DFT results

columbite-type tin dioxide, silver-for-tin substitution, 1-in-8 replacement by HSE06 hybrid DFT -> ΔE_sub 7.87 eV
YScTa2Ir4Sb4 (No. 6) by r2SCAN meta-GGA -> average electron effective mass 0.64 m_0
Fe2Ge, (110)-oriented film, thickness ≈ 11 Å, Mn substituted for the outermost Fe by PBEsol+DMFT -> max. long-lived d moment (PM state) 2.509 μB, maximum instantaneous local moment of a d shell 3.010 μB
MoRuNi (No. 11), (010)-oriented surface, slab thickness = 8.4 Å by DFT (PBEsol) -> average DOS within approximately ±0.2 eV of the Fermi level 1.139 states/eV per atom
RbSr2TaO5 (No. 71) by HSE03+SOC -> theoretical direct gap Eg,dir 4.713 eV
Y3MoC3 (No. 63), neutral vacancy on the yttrium sublattice (site 1 of 2), calculated in a cell of 28 atoms by r2SCAN meta-GGA -> average DOS within approximately ±0.4 eV of the Fermi level 0.246 states/eV per atom
LiNiH3 (Pm-3m) by M11-L -> average DOS within approximately ±0.4 eV of the Fermi level 0.171 states/eV per atom
Au4Ga3Sn3 (P3m1), neutral Sn vacancy (site 3 of 3), 40-atom cell, from the pure elements by r²SCAN+SOC (remark: doubtful: it includes the strain energy of another functional's geometry) -> formation enthalpy 0.80 eV
Ta3TiV2C6 (No. 156), germanium-for-carbon substitution (site 2 of 6), 1-in-24 replacement by r2SCAN meta-GGA -> lattice parameter along the a axis 3.108 angstrom, c-axis length 15.09 angstrom, avg. dopant–NN distance (6 neighbors) 2.394 angstrom, change in cell volume per atom 2.595 %
Ba2ZrTiO6 (Fm-3m) by LAK -> formation energy -3.56 eV per atom
NaTl2CrCl6 (P-3m1) by MACE-MPA-0 (machine-learned potential) -> elastic stiffness coefficient c11 15.19 GPa, elastic stiffness coefficient c12 6.51 GPa, elastic stiffness coefficient c13 -2.38 GPa, elastic stiffness coefficient c33 12.61 GPa, elastic stiffness coefficient c44 0.00 GPa
Sc3Sb2S (No. 164), (11-20)-oriented surface, slab thickness = 5.9 Å by r²SCAN+SOC (remark: doubtful: it includes the strain energy of another functional's geometry) -> specific surface energy 1.05 J/m²
MgLaRh4 (No. 216), neutral vacancy on the lanthanum sublattice, relative to the pure elements, supercell of 24 atoms by PET-OMAD-S (machine-learned potential) -> formation enthalpy 4.38 eV
CeNiSi4 (No. 63) by DFT (PBEsol) -> mean atomic volume 15.7 A^3/atom
Fe2Pd8Au, (001)-oriented film, around 12 Å in thickness, indices relative to the ordered structure's axes, outermost Pd exchanged for Pt by HSE06 hybrid DFT (remark: doubtful: the cells may be in different spin or electronic states, so their differences needn't come from the stated change) -> average DOS within approximately ±0.2 eV of the Fermi level 0.348 states/eV per atom, spin polarization P close to the Fermi level -41.44 %, highest spin magnetic moment among all atomic sites 3.838 μB
ordered PtGe0.5Si0.5 (No. 26), (010)-oriented surface, slab thickness = 12.0 Å by HSE06 hybrid DFT (remark: doubtful: it includes the strain energy of another functional's geometry) -> specific surface energy 1.97 J/m²